{"formula": "a-InGaO (In:Ga = 1:5)", "case": "O atom (bonded to 3 Ga; 3.04 Å from the defect) at an O vacancy (charge 0; the missing O was bonded to 4 Ga; nearest metals Ga at 1.5 Å, Ga at 2.0 Å, Ga at 2.3 Å, Ga at 2.4 Å and Ga at 3.3 Å)", "xc": "r²SCAN", "remark": "such values missed their lab check; a learned potential made the glass", "quadrupole coupling C_Q of ¹⁷O [MHz]": 4.61, "field-gradient asymmetry η": 0.30}
{"formula": "a-InZnO (In:Zn = 1:3)", "case": "O atom (bonded to 4 Zn; 3.46 Å from the defect) at interstitial H (charge -1; as H on metal; nearest metals Zn at 1.6 Å, In at 1.9 Å, Zn at 2.4 Å, Zn at 3.1 Å and Zn at 3.4 Å)", "xc": "LAK on r²SCAN geometries", "remark": "such values missed their lab check; a learned potential made the glass; usually not the lowest form at this charge", "quadrupole coupling C_Q of ¹⁷O [MHz]": 1.41}